Simulation summary

We ran hybrid DFT (HSE06) on Al2RhPtIr2 (#99) and found that its calculated VBM–CBM gap is 0.0 eV.

We ran optB88-vdW on Al2GaSb3 (#44) and found that its calculated VBM–CBM gap is 0.7 eV.